DFT results

| Formula | Space group | System | Theory | Remark | Result |
|---|---|---|---|---|---|
| tetragonal CaYPd₆ | P4/mmm | point defect Zr_Ca, 1/4 substitution | r2SCAN | - | electronic density of states near the Fermi level (within about 0.4 eV) 0.631 states/eV per atom |
| tetragonal Ca₂TiGeO₆ | I4/m | - | SCAN | - | theoretical bandgap energy 3.5 eV |
| trigonal AuSb₄Te₇ | P3̄m1 | point defect Sn_Sb (site 2 of 2), 1/12 substitution | HSE06+D3(BJ) | - | electronic density of states near the Fermi level (within about 0.4 eV) 0.310 states/eV per atom |
| Zr5NiPt2 | P-4m2 | - | SevenNet-0 (machine-learned potential) | - | average volume per atom 19 Å³ per atom |
| tetragonal Ta₅W₃(110) surface | P4/mmm | film 11.4 angstroms in thickness | TASK | - | WF 4.6 eV |
| Mg6ZrS8 | I4/mmm | - | DD-PBE0 | - | theoretical width of the largest electronic gap close to EF 3.083 eV; theoretical occupied-unoccupied gap 3.083 eV |
| Sr2ZnGa4Ge3 | P-4m2 | neutral Ga vacancy (site 3 of 3), 30-atom cell | r2SCAN | - | electronic density of states near the Fermi level (within about 0.4 eV) 0.267 states/eV per atom |
| orthorhombic K₂H₂AlOF₅ | Cmcm | point defect In_Al, 1/4 substitution | r²SCAN+rVV10 | doubtful: it relaxed to a cell whose proportions differ from the given one's by over 8% | ΔE_sub 4.8 eV |
| trigonal IrSn | P3̄m1 | point defect W_Sn, 1/18 substitution | SOGGA11 | doubtful: it includes the strain energy of another functional's geometry | ΔE_sub 1.0 eV |
| tetragonal TiNb₄Ge₃ | I4/mcm | - | r²SCAN+SOC | doubtful: it includes the strain energy of another functional's geometry | E_f -0.6 eV atom⁻¹ |
| monoclinic FeSbSe(010) surface | P2₁/c | film 12.1 angstroms in thickness | HSE06 | - | theoretical Eg (direct) 1.223 eV |
| orthorhombic Hf₃TiIn(001) surface | Cmcm | film 4.4 angstroms in thickness | r2SCAN | - | electronic density of states near the Fermi level (within about 0.2 eV) 1.069 states/eV per atom |
| rhombohedral Ga₄AlP₃As₂(112̄0) surface | R3m | film 3.9 angstroms in thickness | HSE06 | - | theoretical bandgap energy 2.5 eV |
| monoclinic Mg₄Cd₃Hg₃S₂Se₈ | Pm | - | PET-MAD-S 1.6 (machine-learned potential) | - | highest Gamma-point phonon wavenumber of the calculated cell 326.0 cm-1; formation energy referenced to the R3m phases of Mg₂Cd₃SSe₄ and Mg₂Hg₃SSe₄ 0.722 meV per atom |
| monoclinic NiCu₂AgAl | Pm | - | WC | - | electronic density of states near the Fermi level (within about 0.4 eV) 0.634 states/eV per atom; spin polarization near the Fermi level -14.75 %; largest on-site spin moment 0.210 μB; formation energy referenced to the R3m phases of NiCu₃Al and NiAg₃Al 48.83 meV per atom |
| Sr2Ag2ZrS5 | C2/m | neutral Sr vacancy, 30-atom cell, from the pure elements | LDA | doubtful: it includes the strain energy of another functional's geometry | defect formation enthalpy ΔHf 5.9 eV |
| hexagonal Hf₃Ir₂RhAl₃ | P6̄2m | - | HSE06 | - | electronic density of states near the Fermi level (within about 0.2 eV) 0.370 states/eV per atom |
| orthorhombic trinickel phosphide(001) surface | Cmcm | film 6.6 angstroms in thickness | HISS | - | WF 4.0 eV |
| Ga2GeS | I-42d | (110) surface, 7.9 Å film | PBEsol | - | electron affinity χ 4.0 eV |
| monoclinic Ca₅Al₄ | C2/m | neutral point defect V_Al (next to 2 Al), aluminum-rich, 36 atoms/cell | MACE-MPA-0 (machine-learned potential) | - | defect formation enthalpy ΔHf 0.9 eV |
| tetragonal HfAg(001) surface | P4/nmm | film 13.1 angstroms in thickness | r²SCAN+SOC | - | E_surf 2.9 J/m^2 |
| monoclinic SnPt₃S₈ | P2/m | 2D sheet, number of layers: 2 | r²SCAN+D3(BJ) | - | cleavage energy Ecl 0.4 J/m^2 |
| Co4Pt4NiRh5 | Pm | - | PBEsol | - | electronic density of states near the Fermi level (within about 0.4 eV) 1.409 states/eV per atom; spin polarization near the Fermi level -17.27 %; largest on-site spin moment 1.868 μB; formation energy referenced to the R3m phases of Co₂Pt₂Ni₃ and Co₂Pt₂Rh₃ 6.108 meV per atom |
| monoclinic Sc₃Ni₇P₄ | C2/m | point defect Pt_Ni (site 2 of 4), 1/14 substitution | r²SCAN+rVV10 | - | electronic density of states near the Fermi level (within about 0.4 eV) 0.563 states/eV per atom |